compound; functional; ΔS‡ (298 K, 1 bar, singlet path, vs. separated reactants) [J/(mol K)]; ΔZPE‡ (singlet, relative to separated reactants) [kJ/mol]
gas-phase ligand exchange MoH2Cp2 + SiH2I2 → MoHCp2I + SiH3I; ωB97X-D3(BJ); -165.3; 3.1
the gas-phase ligand exchange SiH(CH3)3 + SiH2Cl2 → SiCl(CH3)3 + SiH3Cl; ωB97X-D3(BJ); -160.8; 4.1
vapor-phase ligand metathesis of Co(CH2CHCH2)(CO)3 with Zn(C2H5)2 giving Co(C2H5)(CO)3 and Zn(CH2CHCH2)(C2H5); ωB97X-D3(BJ); -196.2; 3.9
vapor-phase ligand metathesis of IrH(CO)4 with Al(CH3)3 giving Ir(CH3)(CO)4 and AlH(CH3)2; ωB97X-D3(BJ); -175.1; 0.9